gas-phase protolysis TaH2Cp2Cl + HCl → TaHCp2Cl2 + H2 / ωB97X-D3(BJ) / bond length r(Ta–H) (reactant 1, reacting bond): 1.75 Å / Mayer bond order of the first reactant's reacting tantalum–hydrogen bond: 0.92 / Hirshfeld partial charge on the Ta atom of the first reactant: 0.35 e / reacting H-Cl bond distance in reactant 2: 1.28 Å / Mayer bond index for the H-Cl bond that reacts in the second reactant: 0.99